Calculated properties

C at a substitutional site paired with Zn at a substitutional site in Si (charge 0, spin 1, about C3v symmetry, nucleus: Si with 4 Si at 2.35 to 2.37 Å, 3.86 Å from the atom with the most spin, mean of 6 alike) was studied in r2SCAN on HSE06 geometries (remark: the isotropic part lacks core polarization), where its ²⁹Si a<sub>iso</sub> equals -8.46 MHz and its b(²⁹Si) (A∥ = a + 2b) equals -2.40 MHz.